hydroxylated α-cristobalite SiO2(101) (single silanols, 4.9 OH/nm²), band of the bend of OH bonded to Si and Zr (mixed with the Si-O stretch of OH bonded to Si; one mode per cell) at the reacting site before the step Zr-O-H* + Hf(NMe2)4 → Zr-O-Hf(NMe2)3* + HNMe2 (earlier: ZrCl4 binds at O-H and loses Cl as HCl, then H2O replaces the grafted group's Cl with OH, releasing HCl (three times)), simulation cell of 1.6 nm² by PBEsol (remark: not checked against measurements) -> infrared intensity (per cell, field normal to the surface) 38 km/mol
a-InGaO (In:Ga = 1:2), defect-free by HSE06 ΔSCF on r2SCAN geometries (remark: such values missed their lab check; a learned potential made the glass) -> change in the mean binding-energy difference O 1s less Ga 2p (relative to crystalline β-Ga2O3, mean over 8 quenched samples) -0.23 eV, change in the mean binding-energy difference O 1s less Ga 2p (relative to crystalline β-Ga2O3, lowest of 8 quenched samples) -0.31 eV, change in the mean binding-energy difference O 1s less Ga 2p (relative to crystalline β-Ga2O3, highest of 8 quenched samples) -0.11 eV, scatter (1σ) of the change in the mean binding-energy difference O 1s less Ga 2p (over 8 quenched samples) 0.08 eV, change in the mean binding-energy difference O 1s less In 3d (relative to crystalline In2O3, mean over 8 quenched samples) 0.19 eV, change in the mean binding-energy difference O 1s less In 3d (relative to crystalline In2O3, lowest of 8 quenched samples) 0.06 eV
bixbyite In2O3 in Ia-3, no. 206, C replacing O (C_O), spin state with total moment 0 μB for defect charge +6 and 1 μB for defect charge +5 by HISS (remark: it has rearranged away from the named sites; one charge is never the lowest (negative U); an unsure charge correction; this method missed its lab check) -> transition level above valence band (+6/+5) 2.20 eV, transition level below conduction band (+6/+5) 1.34 eV
a-InGaO (In:Ga = 2:1), Ga atom (bonded to 5 O; 3.18 Å from the defect) at interstitial H (charge +1; as a hydroxyl; nearest metals In at 2.5 Å, In at 2.6 Å, In at 2.8 Å, Ga at 2.8 Å and In at 3.1 Å) by r2SCAN (remark: not checked against measurements; a learned potential made the glass; without the cell's charged background, about 0.2 eV higher per unit of positive charge; with the core hole its sign may differ) -> initial-state Ga 1s binding-energy shift (relative to its element's mean in the defect-free film) 0.12 eV, initial-state Ga 1s binding-energy shift (relative to the same atom without the defect) 0.08 eV
zinc-blende ZnSe, Ge replacing Zn (Ge_Zn), charge +2, defect conc. 1E20 cm-3, w/o free-carrier scattering by HSE06 (partly with r2SCAN force constants) + T-matrix and Boltzmann transport (remark: the same calculation in r2SCAN missed its lab check on dopants that give free carriers; the defect's scattering is probably a little low; the change in the bonds probably reaches beyond the atoms calculated) -> lattice thermal conductivity at 300 K (with only the defect's force-constant change) 13.6 W/(m K)
a-In–Ga–Zn–O with cation ratio In:Ga:Zn = 4:2:3, In atom (bonded to 5 O; 2.58 Å from the defect) at an O vacancy with one H 2.2 Å away (charge -1; as H on metal; the missing O was bonded to 1 In, 1 Ga and 2 Zn; the metals nearest to the vacant site are Zn at 1.4 Å, Ga at 1.5 Å, Zn at 2.0 Å, In at 2.4 Å and Zn at 3.4 Å) by LAK on r2SCAN geometries (remark: such values missed their lab check, which had only other elements; a learned potential made the glass; it may ionize in a larger cell; metals trap two of the electrons, and in HSE06 such forms are almost never as stable as charge +1) -> quadrupole coupling C_Q of ¹¹⁵In -160 MHz
Pca2₁ ZrO2 with 6.25% Ga on cation sites, compensated by vacancies on 1.56% of O sites, (001) film, biaxial strain ε = +1%, one Zr30Ga2O63 quasirandom cell, lowest-lying unconstrained +P to −P path found, 32 f.u. by LDA (remark: not checked against measurements; the path passes a structure below both polar states) -> switching barrier 21.6 meV per formula unit
ferroelectric orthorhombic HfO2, Al-Ti pair (Al_Hf–Ti_Hf), ground-state configuration in each charge state by r2SCAN (remark: the pair may not be bound; not checked against measurements) -> transition level above valence band (-2/-3) 4.46 eV, pressure coefficient of the transition level's height above the valence band (-2/-3) 20 meV/GPa, pressure coefficient of the transition level's depth below the conduction band (-2/-3) -9 meV/GPa
(Dy + F)-doped rutile TiO2 (16-f.u. cell, 1 Ti replaced with Dy, 1 O replaced with F), stress-free Cm structure, most stable atomic arrangement found by r2SCAN+rVV10 (remark: not checked against measurements; the rutile cell can't hold a distortion that may lower it) -> effective coordination number of Dy 6, largest displacement of Dy from its ideal site 0.18 Å, largest displacement of O from its ideal site 0.32 Å, largest displacement of F from its ideal site 0.08 Å
Si-Ge bond breaking by HF(aq) in SiGe modeled as a Si(GeH3)(SiH3)(OH)-GeH3 cluster, explicit solvation by 3 further H2O, 1 mol dm⁻³ etchant, by an associative mechanism by ωB97M-V/SMD//B3LYP-D4 (remark: this method missed its lab check) -> electronic energy of the product complex relative to the separated reactants -119.5 kJ/mol
otherwise H-passivated (111) surface of Si, band of the Si-H stretch of SiH bonded to three Si (2 modes per cell) beside the reacting site before the step B2H6(g) → BH3* + BH3(g) (at two neighbouring top atoms (bare Si and bare Si)), simulation cell of 1.2 nm² by PBEsol -> harmonic wavenumber (intensity-weighted mean) 2090 cm-1
bare amorphous Al2O3, Si atom (in ClH2Si; bonded to 2 H and Cl, and to O of the surface) of reacted SiH2Cl2 (split into ClH2Si (on O) and Cl (on Al)), coverage 0.90 per nm² by r2SCAN ΔSCF on r2SCAN+rVV10 geometries (remark: not checked against measurements; one small patch, and a learned potential made the glass; other products may be lower) -> core-level Si 2p3/2 binding-energy shift (relative to Si bonded to 2 H and 2 Cl in gaseous SiH2Cl2) -0.69 eV, initial-state part of the Si 2p3/2 shift (relative to Si bonded to 2 H and 2 Cl in gaseous SiH2Cl2) 0.07 eV, final-state (screening) part of the Si 2p3/2 shift (relative to Si bonded to 2 H and 2 Cl in gaseous SiH2Cl2) -0.76 eV